Computed values

MgPdSn [Pnma, orthorhombic] was studied in r²SCAN, for the best-conducting or the mean polarisation (remark: above a zero of ε1 at 2.63 eV that is too damped to count), where its lowest plasmon resonance energy (max-conductivity or avg. polarization) equals 12.96 eV.

Within r²SCAN, for the best-conducting or the mean polarisation, Li3Cu2P2 [R-3m, rhombohedral] is found to have a lowest plasmon resonance energy (max-conductivity or avg. polarization) of 1.81 eV.

Within r²SCAN+rVV10, for the best-conducting or the mean polarisation, Ti2GaN MAX phase (remark: above a zero of ε1 at 0.64 eV that is too damped to count) is found to have a lowest plasmon resonance energy (max-conductivity or avg. polarization) of 15.92 eV.

Within r²SCAN, for the best-conducting or the mean polarisation, CaNiAs [I4_1md, tetragonal] (remark: above a zero of ε1 at 1.08 eV that is too damped to count) is found to have a lowest plasmon resonance energy (max-conductivity or avg. polarization) of 14.97 eV.

Within r²SCAN, for the best-conducting or the mean polarisation, LuIrP [Pnma, orthorhombic] (remark: above a zero of ε1 at 1.18 eV that is too damped to count) is found to have a lowest plasmon resonance energy (max-conductivity or avg. polarization) of 19.81 eV.

Within r²SCAN, for the best-conducting or the mean polarisation, Pd3Pb [Pm-3m] (remark: above a zero of ε1 at 0.19 eV that is too damped to count) is found to have a lowest plasmon resonance energy (max-conductivity or avg. polarization) of 20.70 eV.

Within r²SCAN, for the best-conducting or the mean polarisation, NaAuIn2 [Cmcm, orthorhombic] is found to have a lowest plasmon resonance energy (max-conductivity or avg. polarization) of 10.94 eV.

Within r²SCAN, for the best-conducting or the mean polarisation, La2YBi3Te2 [I4/mmm, tetragonal] (wavelength: 633, thickness: 10) is found to have a lowest plasmon resonance energy (max-conductivity or avg. polarization) of 13.99 eV.